Calculated properties

r²SCAN ΔSCF on r²SCAN+rVV10 geometries predicts that a surface Ru atom (bonded to 9 Ru, and to F of the adsorbate; 1.2 Å below the adsorbate-free surface's top heavy atom; one of 2 alike) beside intact adsorbed MoF6 on Ru(0001), with a quarter layer of O in hcp hollows (2×2) (coverage 0.99 per nm²) (remark: its lab check passed, but had no case like this; partly dissociated, with a bond stretched by over 18%) has a Ru 3d5/2 core-electron binding energy (CEBE) from EF on a scale anchored to one measured line of 279.71 eV, a Ru 3d5/2 chemical shift referenced to the substrate's own Ru 3d5/2 line of -0.28 eV, a Ru 3d5/2 initial-state shift vs. the substrate line of -0.21 eV and a Ru 3d5/2 core-level shift from the substrate line (final-state part only) of -0.07 eV.